Calculated properties

Q: What does DFT-HSE06 give for Mg2 O6 Sc1 Ta1 [No. 146] ((0001) biaxial strain, ε∥ = +1.5%, ε⊥ = 0)?
A: The computed band gap is 6.08 eV.

Q: What does DFT-r2SCAN give for Rh1 Ti2 V1 [No. 123]?
A: The density is 7.033 g cm⁻³, the average nearest-neighbor distance is 2.675 Å, the unit cell dimension a is 3.046 Å, the unit-cell edge length c is 6.351 Å and the average distance from the Ti site to its 14 nearest neighbors is 2.853 Å.

Q: What does r2SCAN+D3(BJ) give for NaAgAl2S4 [I-4] (-1% biaxial strain in the (001) plane)?
A: The volume is 21.5 Å3/atom.

Q: What does DFT-PBEsol give for F6 Ga1 In1 Mn1 [No. 149] (-3% (0001) biaxial strain)?
A: The total magnetic moment per atom is 0.56 Bohr magnetons per atom.

Task: estimate the r2SCAN+D3(BJ) result for S1 Sb4 Se1 Te4 [No. 6].
Answer: formation energy from the elements -0.16 eV per atom

Q: What does PET-OMat-S (machine-learned potential) give for Al1 Co2 Si2 [No. 164] (+0.75% (10-10) biaxial strain) (remark: without LO-TO splitting)?
A: The ω_max(Γ) is 406 cm-1.

Q: What does DFT-HSE06 give for Ni2 Sc1 Zr1 [No. 123]?
A: The softest optical mode frequency at q = 0 (negative if unstable) is 105.2 cm-1.

Q: What does AK13 give for Al1 Bi1 Ca2 O6 [No. 87]?
A: The relative permittivity εr (electronic contribution, averaged over directions) is 4.076 and the long-wavelength index of refraction (isotropic average) is 2.019.

Q: What does DFT (LDA) give for Mn3 Pb1 [No. 194] (remark: doubtful: it includes the strain energy of another functional's geometry)?
A: The formation energy from the elements is 0.46 eV per atom.

Q: What does DFT (LDA) give for B1 Co1 [No. 187] (lattice parameters set to RuB values) (remark: without LO-TO splitting)?
A: The ω_max(Γ) is 360 cm-1.

Task: estimate the DFT-HSE06 result for Pb5 S4 Te1 [No. 166] (+2% (11-20) biaxial strain).
Answer: computed Eg^dir 0.959 eV, strain energy 6.649 meV per atom and ⟨σ∥⟩ (tension positive) 1.842 GPa

Q: What does MACE-MPA-0 (machine-learned potential) give for Ag1 Cu1 S1 Si1 Te3 Zn1 [No. 1]?
A: The volume is 26.7 Å3/atom.

Q: What does LAK give for Ti2PtNiAl2 [P-6m2] (remark: doubtful: it includes the strain energy of another functional's geometry)?
A: The formation energy from the elements is -0.70 eV per atom.

Q: What does DFT-r2SCAN give for Mg3 O1 Zn1 [No. 221]?
A: The softest optical mode frequency at q = 0 (negative if unstable) is 154.2 cm-1.

Q: What does DFT-r2SCAN give for Mg5 S3 Se1 Te1 [No. 44] (+4.5% shear, axes [100] and [010])?
A: The strain energy is 1.964 meV per atom and the shear component of the stress tensor is 0.553 GPa.

Task: estimate the PET-MAD-S 1.6 (machine-learned potential) result for Mo1 V2 W1 [No. 225] (external pressure of 1.5 GPa) (remark: without LO-TO splitting).
Answer: ω_max(Γ) 265 cm-1

Task: estimate the DFT-r2SCAN result for Li2LuBiTe4 [P2/m] (remark: without LO-TO splitting).
Answer: ω_max(Γ) 198 cm-1

Task: estimate the DFT (LDA) result for Sn1 Ti3 [No. 223].
Answer: formation energy from the elements -0.37 eV per atom

Q: What does evGW@r2SCAN give for Mg4 Se1 Te3 [No. 121] (+0.8% (001) biaxial strain)?
A: The computed band gap is 3.96 eV.

Task: estimate the DFT-HSE06 result for As1 Cu1 Li2 S4 [No. 121] (remark: doubtful: two programs disagree under PBEsol).
Answer: unit-cell edge length c 11.03 Å

Task: estimate the DFT-r2SCAN result for Hf2 N4 O1 S1 Ti2 [No. 38].
Answer: formation energy from the elements -1.90 eV per atom

Q: What does DFT-HSE06 give for Mn1 O4 Zn3 [No. 215]?
A: The total magnetic moment per atom is 0.62 Bohr magnetons per atom.

Q: What does DFT-r2SCAN give for Pt1 Ta4 [No. 69] (remark: without LO-TO splitting)?
A: The ω_max(Γ) is 173 cm-1.

Task: estimate the PET-OMAD-S (machine-learned potential) result for BeZn4Se4Te [Cm].
Answer: volume 22.2 Å3/atom

Task: estimate the v2-sregTM result for TiVI6 [P-31m] (remark: not the ground state).
Answer: total magnetic moment per atom 0.37 Bohr magnetons per atom

Q: What does PBEsol+SOC give for half-Heusler ZrRhBi (lattice parameters set to ZrRhSb values)?
A: The computed Eg^dir is 1.636 eV.

Task: estimate the DFT-PBEsol result for Au1 Cs2 Na1 O1 [No. 123].
Answer: G_VRH 11.06 GPa, isotropic Young's modulus in the Voigt–Reuss–Hill (VRH) scheme 27.97 GPa, elastic stiffness c11 39.29 GPa, elastic stiffness c12 7.22 GPa and elastic stiffness c13 8.97 GPa

Q: What does DFT-PBEsol give for Lu1 O3 Y1 [No. 11]?
A: The G_VRH is 39.76 GPa, the isotropic Young's modulus in the Voigt–Reuss–Hill (VRH) scheme is 102.7 GPa, the ν_VRH is 0.291, the vL (polycrystal) is 4.546 km/s and the vt (polycrystal) is 2.466 km/s.

Task: estimate the PET-OMat-S (machine-learned potential) result for Ba4 Br1 I1 P2 [No. 10].
Answer: formation energy from the elements -1.56 eV per atom

Task: estimate the TM result for Na2Li2SnO4 [C2/m] (remark: doubtful: the cell isn't fully relaxed).
Answer: volume 11.8 Å3/atom

Task: estimate the mTASK result for O [No. 136] (external pressure of 4.5 GPa).
Answer: maximum local spin moment 0.848 μB

Task: estimate the BEEF-vdW result for Co1 Ir1 Nb2 Si4 Zr2 [No. 21].
Answer: computed band gap 0.00 eV